Computed values

crystal, symmetry, functional, result
RbIBr2, R-3m, WC, atomic volume 36.3 Å^3/atom
RhCuTe4, P2/m, PET-OMat-S (machine-learned potential), maximum zone-centre phonon frequency ω_max of the modelled cell 209.8 cm-1